Crystal  Symmetry  System  Theory  Result
orthorhombic NaEuPd₂Sn₄ intermetallic  #38  151Eu Mössbauer effect  DFT (r2SCAN)  isomeric shift of Eu referred to EuF₃ -9.8 mm/s; Eu quadrupole coupling constant -9.72 mm/s; EFG Vzz (Eu) -7.74 ×10²¹ V/m²; EFG asymmetry (Eu) 0.97
tetragonal gadolinium cobalt boride (GdCo₂B₂)  #139  -  DFT (r2SCAN)  L* value 73; colour parameter a* 1; color parameter b* 7; chroma C* 7
hexagonal zirconium telluride (ZrTe₂)  #186  -  r2SCAN+rVV10  g(EF) 0.22 per eV per atom
tetragonal nickel gallium telluride (Ni₅GaTe₂)  #139  -  r2SCAN+rVV10  logarithmic derivative of the magnetic moment with respect to volume 3.48; incompressibility K 45.3 GPa
Na2BiSnCl8  P2/m  -  r2SCAN+rVV10  energy above the ground-state hull 82 meV/atom; cohesive energy Ec 3.03 eV atom⁻¹; density 3.37 g/cm3; spin-orbit-corrected formation energy per atom -1.424 eV atom⁻¹
Tl2MgCl3F  Immm  -  r2SCAN+rVV10  formation enthalpy -2.0 eV atom⁻¹
tetragonal lithium silver chloride (LiAgCl₂)  #122  -  hybrid DFT (HSE06)  theoretical direct band gap 4.11 eV; theoretical band gap with SOC 4.06 eV
tetragonal Ir₂ZnGa intermetallic  #123  -  DFT (r2SCAN)  elastic stiffness constant C11 398 GPa; elastic stiffness constant C12 150 GPa; elastic stiffness constant C13 182 GPa; elastic stiffness constant C33 367 GPa; elastic stiffness constant C44 122 GPa; elastic stiffness constant C66 89.9 GPa